Relaxed structures from a DFT study of Ni(acac)2 adsorbed on Ni/Si-terminated NiSi(111) precovered with 2.6 H per nm²

They can include metastable forms and reference structures, such as a clean host or a free molecule. Learned potentials proposed many of the starting structures, and made any amorphous part.

A slab (C10H18Ni57O4Si64), relaxed in rev-vdW-DF2 with the first 68 atoms held:
153
Lattice="12.7812 0 0 -2.3901 12.0786 0 0 0 25" pbc="T T F"
Si 12.391 1.375 6
Si 5.402 4.395 6
Si 11.195 7.415 6
Si 4.207 10.434 6
Ni 7.761 0.351 6.214
Ni 0.773 3.371 6.214
Ni 6.566 6.391 6.214
Ni -0.422 9.41 6.214
Si 2.795 2.331 6.349
Si 8.588 5.351 6.349
Si 1.6 8.37 6.349
Si 7.393 11.39 6.349
Si 8.068 2.721 6.425
Si 1.08 5.741 6.425
Si 6.873 8.76 6.425
Si -0.115 11.78 6.425
Ni 10.09 1.681 6.56
Ni 3.102 4.701 6.56
Ni 8.895 7.721 6.56
Ni 1.907 10.74 6.56
Si 5.46 0.657 6.774
Si 11.253 3.677 6.774
Si 4.265 6.697 6.774
Si 10.058 9.716 6.774
Ni 4.741 2.824 7.511
Ni 10.534 5.844 7.511
Ni 3.546 8.863 7.511
Ni 9.339 11.883 7.511
Ni 1.213 1.257 7.78
Ni 7.007 4.277 7.78
Ni 0.018 7.296 7.78
Ni 5.811 10.316 7.78
Si 7.483 0.404 8.517
Si 0.494 3.424 8.517
Si 6.288 6.443 8.517
Si -0.701 9.463 8.517
Ni 8.646 2.4 8.731
Ni 1.658 5.42 8.731
Ni 7.451 8.439 8.731
Ni 0.463 11.459 8.731
Si 10.668 1.36 8.866
Si 3.16 1.75 8.942
Si 3.68 4.379 8.866
Si 8.953 4.77 8.942
Si 9.473 7.399 8.866
Si 1.965 7.789 8.942
Si 2.485 10.419 8.866
Si 7.758 10.809 8.942
Ni 5.182 0.71 9.077
Ni 10.975 3.73 9.077
Ni 3.987 6.749 9.077
Ni 9.78 9.769 9.077
Si 6.345 2.706 9.291
Si -0.643 5.725 9.291
Si 5.15 8.745 9.291
Si -1.838 11.765 9.291
Ni -0.167 1.853 10.028
Ni 5.627 4.873 10.028
Ni -1.362 7.892 10.028
Ni 4.432 10.912 10.028
Ni 9.087 0.286 10.296
Ni 2.099 3.305 10.296
Ni 7.892 6.325 10.296
Ni 0.903 9.345 10.296
Si 8.368 2.453 11.033
Si 1.38 5.472 11.033
Si 7.173 8.492 11.033
Si 0.185 11.512 11.033
Ni 2.537 7.49 11.249
Ni 3.722 1.454 11.254
Ni 9.534 4.464 11.277
Ni 8.338 10.499 11.254
Si 5.734 0.377 11.433
Si 11.044 0.78 11.402
Si 11.543 3.403 11.407
Si 4.56 6.422 11.431
Si 10.347 9.414 11.427
Si 2.84 9.857 11.445
Si 4.033 3.814 11.465
Si 9.854 6.808 11.495
Ni 4.858 8.779 11.543
Ni 6.056 2.746 11.559
Ni -0.899 5.75 11.583
Ni -2.121 11.776 11.552
Si 7.233 4.732 11.719
Si 0.245 7.763 11.745
Si 6.052 10.759 11.745
Si 1.441 1.711 11.791
Ni 0.654 3.918 12.635
Ni -0.498 9.965 12.595
Ni 7.626 0.879 12.659
Ni 6.462 6.931 12.678
Ni 9.921 2.282 12.77
Ni 2.964 5.391 12.835
Ni 1.762 11.405 12.837
Ni 8.752 8.352 12.879
Ni 11.497 0.39 13.587
Si 9.164 4.324 13.628
Si 2.193 7.423 13.643
Ni 3.35 9.472 13.631
Si 7.963 10.424 13.631
Si 3.367 1.37 13.65
Ni 4.541 3.429 13.673
Ni 10.395 6.442 13.718
Si 6.59 2.475 13.882
Ni 6.859 4.666 13.877
Ni -0.127 7.691 13.891
Si 5.372 8.521 13.861
Ni 5.655 10.714 13.904
Si -1.689 11.463 13.923
Ni 1.037 1.657 13.967
Si 10.701 8.826 13.977
Si 11.737 2.724 14.079
Si 4.866 5.756 14.101
Si 3.651 11.776 14.121
Si 2.325 3.671 14.233
Si -0.264 5.418 14.162
Si 9.291 0.605 14.273
Si 8.165 6.571 14.27
Si 1.135 9.658 14.268
Ni 10.668 4.539 15.256
H 5.807 0.251 15.507
H 4.698 6.308 15.498
H 9.085 0.943 15.728
O 0.438 5.05 15.683
H 0.878 9.951 15.724
O 11.52 2.718 15.843
C 1.515 4.146 15.969
C 7.997 6.666 16.255
H 6.953 6.965 16.445
H 7.563 9.343 16.352
C 1.053 2.836 16.546
H 2.787 5.81 16.517
C -0.173 2.257 16.564
H 11.908 0.244 16.652
O 9.336 4.707 16.714
C 8.249 5.307 16.818
C 8.951 7.727 16.793
H 6.232 4.614 16.939
C 2.457 4.853 16.942
O 10.137 7.515 16.97
H 1.821 2.317 17.128
H 3.344 4.234 17.149
C 8.308 9.058 17.112
H 9.081 9.831 17.204
C 12.27 1.028 17.34
C 7.127 4.665 17.582
H 0.353 0.65 17.901
H 7.411 3.656 17.903
H 1.929 5.052 17.889
H 11.449 1.25 18.041
H 7.772 8.971 18.073
H 6.86 5.282 18.456
